DFT results

Ag7Cu33(001) surface (P1, No. 1) by the study of adsorption in HSE06 (starting from r2SCAN's structures) => S adsorption energy (HSE06) -1.342 eV
HfGe2 (Cmcm), (010) surface by the study of adsorption in HSE06 (starting from r2SCAN's structures) => S adsorption energy (HSE06) -1.16 eV
Al2Rh3Nb(11-20) surface (P-3m1, No. 164) by the study of adsorption in HSE06 (starting from r2SCAN's structures) => S adsorption energy (HSE06) -2.266 eV
SnPb7Te8(100) surface (Fm-3m, No. 225) by the study of adsorption in HSE06 (starting from r2SCAN+rVV10's structures) (remark: on one of two sides that nearly tie) => S adsorption energy (HSE06) 1.09 eV, difference in adsorption energies (O minus S) at the HSE06 level 1.10 eV
tricopper arsenide(111) surface (Pm-3m, No. 221), slab: large by the study of adsorption in HSE06 (starting from r2SCAN's structures) => S adsorption energy (HSE06) -0.607 eV
La2Pd2In (P4/mbm), (001) surface by the study of adsorption in HSE06 (starting from r2SCAN's structures) => S adsorption energy (HSE06) -3.528 eV
AgCu4Sm(111) surface (F-43m, No. 216) by the study of adsorption in HSE06 (starting from r2SCAN's structures) => S adsorption energy (HSE06) -2.751 eV
Na5GeAs3(10-2) surface (P21/c, No. 14) by the study of adsorption in HSE06 (starting from r2SCAN's structures) => S adsorption energy (HSE06) -0.81 eV
LiIrB (Fddd), (111) surface by the study of adsorption in HSE06 (starting from r2SCAN's structures) => S adsorption energy (HSE06) -2.484 eV
Cu3Au-type Cu3Pt(111) surface by the study of adsorption in HSE06 (starting from r2SCAN's structures) => S adsorption energy (HSE06) -0.802 eV
Cu3Si (P63/mmc), (0001) surface by the study of adsorption in HSE06 (starting from r2SCAN's structures) => S adsorption energy (HSE06) -0.686 eV
Ir3DyB2(10-11) surface (P6/mmm, No. 191) by the study of adsorption in HSE06 (starting from r2SCAN's structures) => S adsorption energy (HSE06) -2.36 eV
Ge2TeSe(10-14) surface (R-3m, No. 166) by the study of adsorption in HSE06 (starting from r2SCAN+rVV10's structures) => S adsorption energy (HSE06) 0.47 eV
GaCuMg(001) surface (Amm2, No. 38) by the study of adsorption in HSE06 (starting from r2SCAN's structures) (remark: on one of two sides that nearly tie) => S adsorption energy (HSE06) -1.664 eV
HfNiSi (Pnma), (210) surface by the study of adsorption in HSE06 (starting from r2SCAN's structures) => S adsorption energy (HSE06) -2.19 eV
AgCu4Y(111) surface (F-43m, No. 216) by the study of adsorption in HSE06 (starting from r2SCAN's structures) => S adsorption energy (HSE06) -2.819 eV
Cd3HgTe4(102) surface (I-42m, No. 121) by the study of adsorption in HSE06 (starting from r2SCAN+rVV10's structures) => S adsorption energy (HSE06) 0.88 eV, difference in adsorption energies (O minus S) at the HSE06 level 1.46 eV
Ga8Cu3Lu3(001) surface (Immm, No. 71) by the study of adsorption in HSE06 (starting from r2SCAN's structures) => S adsorption energy (HSE06) -2.252 eV
Cs5GeAs3(001) surface (Pnma, No. 62) by the study of adsorption in HSE06 (starting from r2SCAN's structures) => S adsorption energy (HSE06) -1.37 eV
ZrIn2Se3(10-1) surface (P21/m, No. 11) by the study of adsorption in HSE06 (starting from r2SCAN+rVV10's structures) => S adsorption energy (HSE06) 0.08 eV